DFT results

| Compound | Symmetry | System | Method | Result |
|---|---|---|---|---|
| Ru2PtNiAl4 | P4mm | - | DFT-PBEsol | lowest zone-centre optic mode frequency (negative when imaginary) 78.16 1/cm |
| tetragonal Co-Fe-Ni compound CoFe2Ni9 | No. 123 | - | MACE-MPA-0 (machine-learned potential) | lowest zone-centre optic mode frequency (negative when imaginary) 111.1 1/cm |
| orthorhombic Fe-Au compound Fe3Au5 | No. 65 | - | PET-OMat-S (machine-learned potential) | lowest zone-centre optic mode frequency (negative when imaginary) 45.21 1/cm |
| trigonal Ni-Pd-In compound Ni2PdIn2 | No. 156 | - | PET-OMat-S (machine-learned potential) | lowest zone-centre optic mode frequency (negative when imaginary) 55.20 1/cm |
| TiPdS2 | P-6m2 | - | DFT-PBEsol | lowest zone-centre optic mode frequency (negative when imaginary) 89.28 1/cm |
| orthorhombic platinum lead germanide Pt10PbGe | No. 47 | - | DFT-PBEsol | lowest zone-centre optic mode frequency (negative when imaginary) 35.70 1/cm |
| tetragonal CuPb4S2Te3 | No. 107 | - | PET-OMat-S (machine-learned potential) | lowest zone-centre optic mode frequency (negative when imaginary) -67.26 1/cm |
| La2Pt4GaAl3 | P-4m2 | - | hybrid DFT (HSE06) | lowest zone-centre optic mode frequency (negative when imaginary) 56.92 1/cm |
| tetragonal Hf-Cr compound Hf8Cr | No. 139 | - | PET-OMat-S (machine-learned potential) | lowest zone-centre optic mode frequency (negative when imaginary) -43.33 1/cm |
| tetragonal lanthanum platinum arsenide LaPtAs | No. 109 | - | DFT-PBEsol | lowest zone-centre optic mode frequency (negative when imaginary) 39.08 1/cm |
| GeSiO4 | P-421m | +1.6% biaxial strain in the (100) plane | DFT-PBEsol | lowest zone-centre optic mode frequency (negative when imaginary) 197.0 1/cm; mean electronic dielectric constant ε∞ 3.978; directionally averaged long-wavelength refractive index 1.994 |
| tetragonal chromium manganese gold nitride CrMn2AuN | No. 123 | - | PET-OMat-S (machine-learned potential) | lowest zone-centre optic mode frequency (negative when imaginary) 139.8 1/cm |
| rhombohedral sodium vanadium telluride Na3VTe4 | No. 160 | - | BEEF-vdW | lowest zone-centre optic mode frequency (negative when imaginary) 61.52 1/cm |
| orthorhombic scandium indium gallium nitride Sc3InGa2N6 | No. 38 | - | PET-MAD-S 1.6 (machine-learned potential) | lowest zone-centre optic mode frequency (negative when imaginary) -94.33 1/cm |
| MnAu9Ni2 | P4/mmm | - | PET-OMat-S (machine-learned potential) | lowest zone-centre optic mode frequency (negative when imaginary) 39.85 1/cm |
| SrPdAs | P-6m2 | - | DFT-PBEsol | lowest zone-centre optic mode frequency (negative when imaginary) 104.2 1/cm |